Compound	Case	Method	Remark	Spin-up minus spin-down s-electron count in the atomic PAW sphere [electrons]	p spin population ρp inside the atom's PAW sphere [electrons]	Spin-up minus spin-down d occupation in the atom's PAW sphere [electrons]
reduced-density amorphous InGaZnO4 (ρ = 5.53 g cm⁻³)	In atom (neighbours O at 2.02, 2.07, 2.08 and 2.10 Å; nearest metal Zn at 3.20 Å; 4.49 Å from the defect) at an O vacancy holding one H (charge 0; as H on metal; the missing O was bonded to 1 In and 2 Zn; nearest metals Zn at 1.3 Å, Zn at 2.1 Å, In at 2.1 Å, Ga at 3.1 Å and Zn at 3.7 Å)	LAK on r²SCAN geometries	a learned potential made the glass; it may ionize in a larger cell; this form is never the stable one in HSE06	0.004	0.001	0.000